compound & space group & method & result \\
\hline
GaMnFe$_{2}$ & I4/mmm, No. 139 & r²SCAN & absorption cross section per unit volume of a small sphere in water from 400 to 700 nm 13 μm²/μm³; absorption cross section per unit volume of a small sphere in water from 700 to 1350 nm 4.3 μm²/μm³ \\
Sc$_{2}$TeSe & P-6m2, No. 187 & r²SCAN & Sc 3d contribution to N(E$_{F}$) in states per eV per Sc atom 1.01; Te 5s contribution to N(E$_{F}$) in states per eV per Te atom 0.005; Te 5p contribution to N(E$_{F}$) in states per eV per Te atom 0.035; Se 4p contribution to N(E$_{F}$) in states per eV per Se atom 0.043 \\
Zr$_{2}$MgF$_{10}$ & C2/c, No. 15 & r²SCAN & m*$_{DOS}$ (electrons) 7.8 m₀; conduction-band effective DOS at 300 K 5.4e+20 cm⁻³; energy distance from the lowest conduction band to the next 0.00 eV; hole effective mass m$_{h}$* 27 m₀; density-of-states mass m$_{d}$* for holes 22 m₀; N$_{v}$ at 300 K 2.7e+21 cm⁻³ \\
NaCa2PuTe4 & P2/m & r²SCAN+rVV10 & conduction-band effective mass at 2° from [101] 4.6 m₀; electron effective mass along b 16 m₀ \\
In$_{4}$Ag$_{3}$Ba$_{2}$Ge & P-4m2, No. 115 & r²SCAN & absorptive part of the interband relative permittivity at 3 eV 9.8; absorptive part of the interband relative permittivity at 5 eV 5.2 \\
Y2PtSi2 & P4/mbm & r²SCAN & reflectivity for light of wavelength 450 nm 50 %; reflectivity for light of wavelength 550 nm 49 %; reflectivity for light of wavelength 633 nm 51 %; reflectivity for light of wavelength 650 nm 50 % \\
HgGeSb$_{2}$ & I-42d, No. 122 & r²SCAN+rVV10 & calculated SOC-corrected band gap 0.00 eV \\
CaBaTe$_{2}$ & C2/m, No. 12 & r²SCAN+rVV10 shifted to the HSE06 gap & RI at 589 nm (vibration direction 29° from a) 2.59; real part of the refractive index for E ∥ b at 589 nm 2.59; n(589 nm) at 19° from c 2.61 \\
AmCl$_{4}$ & P-1, No. 2 & r²SCAN+rVV10 & net spin moment 1.20 μB per atom \\
ScRh3 & I4/mmm & r²SCAN & absorptive part of the interband relative permittivity at 3 eV 17; absorptive part of the interband relative permittivity at 5 eV 7.8 \\
Al$_{3}$Ag$_{6}$La$_{2}$ & P-62m, No. 189 & r²SCAN & reflectivity for light of wavelength 450 nm 55 %; reflectivity for light of wavelength 550 nm 59 %; reflectivity for light of wavelength 633 nm 69 %; reflectivity for light of wavelength 650 nm 68 % \\
C$_{12}$H$_{24}$CuN$_{10}$O$_{8}$ & P-1, No. 2 & HSE06 & calculated energy band gap 4.23 eV \\
V$_{10}$Si$_{6}$B & P-31m, No. 162 & r²SCAN & real part of the relative permittivity at 633 nm 2.2; imaginary part of the dielectric function at 633 nm 22 \\
AsN$_{2}$Se$_{2}$ & C2/m, No. 12 & r²SCAN+rVV10 & magnitude of the N quadrupole coupling constant 5.65 MHz; highest N NQR frequency 4.25 MHz; Se-site V$_{zz}$ -3.02 ×10²¹ V/m²; Se-site field-gradient asymmetry parameter 0.02 \\
InCd$_{2}$AgS$_{4}$ & Cm, No. 8 & HSE06 & calculated energy band gap 1.26 eV \\
VTiS$_{2}$ & Pmma, No. 51 & r²SCAN & stiffness matrix element C$_{44}$ 48.8 GPa; stiffness matrix element C$_{55}$ 104 GPa; stiffness matrix element C$_{66}$ 109 GPa \\
Ga$_{4}$PtRh$_{3}$Sr$_{2}$ & P-4m2, No. 115 & r²SCAN & number of 4p electrons per gallium atom in filled states 2.1; normalized first moment of the occupied Ga 4p projected density of states about E$_{F}$ -3.04 eV \\
Co$_{3}$Ac$_{4}$NaO$_{12}$ & Im-3, No. 204 & r²SCAN+U & absorptive part of the interband relative permittivity at 3 eV 3.1; absorptive part of the interband relative permittivity at 5 eV 1.7 \\
NiSr$_{2}$TeO$_{6}$ & P2$_{1}$/c, No. 14 & r²SCAN+U shifted to the HSE06 gap & energy at which direct absorption first reaches 1 per micrometre 4.36 eV; calculated absorption edge offset above E$_{g}$ 0.53 eV; energy at which direct absorption first reaches 10 per micrometre 4.77 eV; absorption coefficient at 589 nm from direct transitions 0.00 per μm; ideal solar conversion efficiency of a 0.5 micron thick PV cell without phonon-assisted absorption 0.0 % \\
AlZn$_{2}$Pd$_{3}$ & Cmmm, No. 65 & r²SCAN & density of states at the Fermi energy 0.36 per eV per atom \\
C4H10N4Si & P21 & r²SCAN+rVV10 & stiffness matrix element C$_{46}$ 0.0 GPa \\
MnAgNaBr$_{6}$ & P312, No. 149 & r²SCAN+U+rVV10 & Mn-site V$_{zz}$ 0.23 ×10²¹ V/m²; Mn-site field-gradient asymmetry parameter 0.00; magnitude of the Mn quadrupole coupling constant 1.81 MHz; highest Mn NQR frequency 0.542 MHz; Br-site V$_{zz}$ 29.4 ×10²¹ V/m²; Br-site field-gradient asymmetry parameter 0.92 \\
Ag$_{2}$BaSiTe$_{2}$Se$_{2}$ & C2, No. 5 & r²SCAN+rVV10 & energy above the convex hull 47 meV atom⁻¹; energy of cohesion 3.73 eV per atom; ρ 5.79 g/cm^3; E$_{form}$ (SOC) -0.747 eV per atom \\
CoNiP$_{2}$S$_{6}$ & C2, No. 5 & r²SCAN+rVV10 & density-of-states mass m$_{d}$* for holes 4.7 m₀; N$_{v}$ at 300 K 2.6e+20 cm⁻³; ΔE to next VB (same spin) 0.00 eV \\